Computed values

| Compound | Space group | Method | net magnetic moment μ [μB/atom] |
|---|---|---|---|
| intermetallic Nb5In | P4/mmm, no. 123 | r²SCAN | 0.0 |
| intermetallic Sc2Rh3In | R-3m, no. 166 | r²SCAN | 0.0 |
| La5PTe4 | I4/mmm, no. 139 | r2SCAN+rVV10 | 0.0 |
| CaNaBN2 | I-4m2, no. 119 | r²SCAN | 0.0 |
| Mn3Al2Ge | Cmmm | r²SCAN | 0.0 |
| inverse perovskite InLa3O | - | r2SCAN+rVV10 | 0.0 |
| Sc4Nb4P8O48S3Se | P1, no. 1 | r2SCANh | 0.0 |
| intermetallic Mn3Pd | P-4m2, no. 115 | r²SCAN | 0.0 |
| Li7FeTa8O24 | P1 | r²SCAN | 0.0 |
| barium aluminum silicide Ba3Al2Si2 | Immm, no. 71 | r2SCAN+rVV10 | 0.0 |
| magnesium cadmium selenide Mg2CdSe3 | C2/c, no. 15 | r2SCAN+rVV10 | 0.0 |
| Sc6CoRu5 | Immm | r²SCAN | 0.0 |
| intermetallic Ba3Zn2Ga | C2/c, no. 15 | r²SCAN | 0.0 |
| intermetallic Ca5In2Bi6 | Pbam, no. 55 | r2SCAN+rVV10 | 0.0 |
| lithium cobalt niobium oxide Li2Co3NbO8 | P6_3mc, no. 186 | r2SCAN+rVV10 | 0.0 |
| BiSbTe3 | R3m, no. 160 | r2SCAN+rVV10 | 0.0 |